Computed values

We ran HSE12s on a neutral Cu-on-Rh antisite defect in Rh₂Cu in #164 (27-atom cell) and found that its D(E) averaged from about 0.4 eV below to about 0.4 eV above E_F is 0.729 states/eV per atom. We ran MVS on RhNi2Pt2 in C2/m (remark: doubtful: the average over energy may be far from the value at the Fermi level itself, and can even change the other way) and found that its D(E) averaged from about 0.4 eV below to about 0.4 eV above E_F is 1.058 states/eV per atom. We ran optPBE-vdW on substitutional Ge on the Al site (next to 4 Pt) in Pt₂CuAl₃ in #115 (1 in 12) and found that its D(E) averaged from about 0.4 eV below to about 0.4 eV above E_F is 0.388 states/eV per atom. We ran HISS on neutral B at an interstitial site in WPdNi₂Ge₂ in #99 (24-atom cell) and found that its D(E) averaged from about 0.4 eV below to about 0.4 eV above E_F is 0.341 states/eV per atom. We ran LDA on Zn substituting for Ni (next to 3 Ga, 1 La, 3 Ni and 3 Y) in LaYNi4Ga2 in P-6m2 (1 in 16) and found that its D(E) averaged from about 0.4 eV below to about 0.4 eV above E_F is 0.663 states/eV per atom. When a neutral As-on-P antisite defect in ordered ScP₀.₂₅As₀.₂₅Sb₀.₅ in #10 (32-atom cell) is calculated with r²SCAN, the D(E) averaged from about 0.4 eV below to about 0.4 eV above E_F is 0.184 states/eV per atom. We ran SOGGA on Ti₃CrN₄ in #47 and found that its D(E) averaged from about 0.4 eV below to about 0.4 eV above E_F is 0.471 states/eV per atom, its spin polarization near the Fermi level is 10.28 % and its largest local magnetic moment (spin contribution) is 2.198 μ_B. We ran r²SCAN on a neutral vacancy on the Mo sublattice (next to 6 Mo and 2 W) in ordered W₀.₆₂₅Mo₀.₃₇₅ in #25 (32-atom cell) and found that its D(E) averaged from about 0.4 eV below to about 0.4 eV above E_F is 0.511 states/eV per atom. We ran rVV10 on substitutional Cr on the Sn site (next to 6 Se) in Sn₂Pt₃S₃Se₇ in #156 (1 in 6) and found that its D(E) averaged from about 0.4 eV below to about 0.4 eV above E_F is 0.222 states/eV per atom, its spin polarization near the Fermi level is 10.59 %, its net magnetic moment of the simulation cell (spin only) is 2.886 μ_B and its largest local magnetic moment (spin contribution) is 2.738 μ_B. We ran r²SCAN on MgIrO₄ in #30 and found that its D(E) averaged from about 0.4 eV below to about 0.4 eV above E_F is 0.659 states/eV per atom. We ran vdW-DF-C09 on substitutional Ni on the Nb site in 1T-NbS₂ (1 in 9) and found that its D(E) averaged from about 0.4 eV below to about 0.4 eV above E_F is 0.510 states/eV per atom. When CuMn₂Ge₂ in #51 is calculated with HSE06, the D(E) averaged from about 0.4 eV below to about 0.4 eV above E_F is 0.354 states/eV per atom, the spin polarization near the Fermi level is -20.29 % and the largest local magnetic moment (spin contribution) is 3.700 μ_B. When a neutral Ag vacancy in AgGa3Al in P63mc (40-atom cell) is calculated with r²SCAN (remark: doubtful), the D(E) averaged from about 0.4 eV below to about 0.4 eV above E_F is 0.322 states/eV per atom. We ran r²SCAN on a neutral Ta-on-V antisite (site 3 of 4) in HfTa3V8 in P3m1 (36-atom cell) and found that its D(E) averaged from about 0.4 eV below to about 0.4 eV above E_F is 1.154 states/eV per atom. When a neutral vacancy on the Sb sublattice (next to 2 Ga and 2 In) in In₄Ga₂As₃Sb₃ in #6 (24-atom cell) is calculated with LDA, the D(E) averaged from about 0.4 eV below to about 0.4 eV above E_F is 0.206 states/eV per atom. We ran PBEsol on Ta₂MoPt in #123 and found that its D(E) averaged from about 0.4 eV below to about 0.4 eV above E_F is 0.792 states/eV per atom.